Within HSE06 hybrid DFT, C8H10F2N6O3 (space group P-1) is found to have a calculated Eg of 3.96 eV.